ordered Zn₀.₅Cd₀.₅Te (space group P3m1), [11-20] axis strained uniaxially by -0.75% by PBE → electron band mass 0.06 m0
lanthanum bismuth aluminum oxide (LaBiAl₂O₆) (space group I-42m) by PBE → electron band mass 0.28 m0
orthorhombic SiSe₂, +0.5% equibiaxial strain in (100) by r2SCAN+rVV10 → electron band mass 0.68 m0
Ge1 N2 O1 Si1 (space group P2₁), +1.5% equibiaxial strain in (100) by revPBE+D3(BJ)-ATM → electron band mass 0.43 m0
Sr2CaF6 (space group Immm), at 5 GPa by r²SCAN → electron band mass 0.54 m0
Br1 Cu1 Te2 (space group P2₁/c) by LDA (remark: doubtful) → electron band mass 0.60 m0
Na1 O3 Sb1 (space group P4/mbm) by vdW-DF2 → electron band mass 0.36 m0
LaTiTaO6 (space group Pna21), -2.25% biaxial strain in the (001) plane by TPSS (remark: doubtful) → electron band mass 1.83 m0
tin zirconium titanium sulfide (SnZrTiS₆), ultrathin sheet by PBEsol → electron band mass 0.50 m0
scandium indium gallium oxide (ScIn₂GaO₆) (space group R3), [1-100] axis strained uniaxially by +2% by PBE → electron band mass 0.28 m0
lutetium aluminum oxide (LuAl₃O₆) (space group R3) by PBE → electron band mass 0.37 m0
SrAl2ZrO6 (space group P4/mmm), at 2 GPa by r²SCAN → electron band mass 0.64 m0
zinc blende GeC (space group F-43m), -0.75% equibiaxial strain in (110) by GFN1-xTB (tight binding) → electron band mass 0.37 m0
gallium aluminum phosphide (Ga₂AlP₃) (space group P3m1) by r²SCAN → electron band mass 0.37 m0
ordered ZnS₀.₅Se₀.₂₅Te₀.₂₅ (space group Pmm2), -2% equibiaxial strain in (010) by PBEsol → electron band mass 0.13 m0
Ga3AlO6 (space group Cm), -0.5% biaxial strain in the (010) plane by PBEsol → electron band mass 0.27 m0
ordered CdS₀.₆Se₀.₄ (space group Cm) by r²SCAN → electron band mass 0.12 m0
gallium aluminum sulfide (GaAlS₃) (space group Cc) by PBE → electron band mass 0.39 m0
BaCaTi2O6 (space group P4/mmm), +2% uniaxial strain along [001], other dimensions held by PW91 → electron band mass 0.57 m0
hexagonal diamond Si (space group P6₃/mmc), [0001] axis strained uniaxially by +1.6% by GFN1-xTB (tight binding) → electron band mass 0.55 m0 [measured: unstrained Si (phase not stated): electron mass = 0.19 m_e (lowest value of the anisotropic mass)]
ordered In₀.₅Ga₀.₅Se (space group P3m1) by r2SCAN+rVV10 → electron band mass 0.11 m0
lead calcium iodide (Pb₂CaI₆) (space group P3m1), +1.5% (0001) biaxial strain, out-of-plane dimension fixed by PBE+D3(BJ) → electron band mass 0.36 m0
magnesium lead oxide (MgPb₃O₄) (space group I4mm) by PBE → electron band mass 0.49 m0
calcium hafnium oxide (Ca₆HfO₈) (space group Fm-3m) by PBEsol → electron band mass 0.68 m0
ordered W₀.₂₅Mo₀.₇₅Te₂ (space group P-6m2) by rev-vdW-DF2 → electron band mass 0.49 m0
ordered Mg₀.₄Cd₀.₂Zn₀.₄Se (space group Imm2) by PBEsol → electron band mass 0.13 m0
magnesium zinc oxide (Mg₄Zn₃O₇) (space group R3m) by PBEsol → electron band mass 0.32 m0
O8 Si1 Ti3 (space group C2/m), keeping the Sn₃SiO₈ lattice by PBEsol (remark: doubtful) → electron band mass 1.08 m0
scandium copper gallium oxide (ScCu₂GaO₄) (space group P-31m) by PBEsol → electron band mass 0.61 m0
wurtzite AlP (space group P63mc) by LAK → electron band mass 0.34 m0
Ba1 C1 O3 (space group Pnma) by PBE → electron band mass 0.59 m0
ordered In₀.₅Al₀.₅N (space group Cm), [100] axis strained uniaxially by -3% by LDA → electron band mass 0.19 m0